1. amorphous HfO2 between Ti3AlC(001) electrodes, Ti vacancy (in the electrode's outer plane; nearest its centre are C at 2.1 Å, O at 2.2 Å and Ti at 2.8 Å) in a stack: PBEsol on r2SCAN geometries (remark: atoms' shifts narrowly missed their lab check; one small model of the interface; the stack's own moments are left out) initial-state shift in the 1s binding energy of one carbon atom caused by the defect centered 2.1 Å away -0.18 eV, initial-state shift in the 1s binding energy of one oxygen atom caused by the defect centered 2.2 Å away -0.62 eV, defect-induced Ti 2p core-level binding energy shift (initial-state approximation, mean of 2 atoms at 2.8 Å from the defect centre) -0.04 eV, initial-state shift in the 2p binding energy of one aluminum atom caused by the defect centered 2.8 Å away 0.02 eV, defect-induced Ti 2p core-level binding energy shift (initial-state approximation, mean of 2 atoms at 3.0 Å from the defect centre) -0.12 eV, initial-state shift in the 2p binding energy of one aluminum atom caused by the defect centered 3.0 Å away 0.05 eV